Simulation summary

According to hybrid DFT (HSE06), a Ge atom (bonded to 3 Si at 2.40 to 2.49 Å; 2.1 Å from the defect's centre; 7.8 Å into the Si0.5Ge0.5 from the other interface) at a Si vacancy (charge -1; spin moment 1 μB; 7.7 Å into the Si0.5Ge0.5 from the interface) in a stack of coherent epitaxial Si0.5Ge0.5 film on Si(001) (remark: one small model of the interface) has a ground-state intrinsic atomic orbital (IAO) charge on the germanium atom of -0.21 e.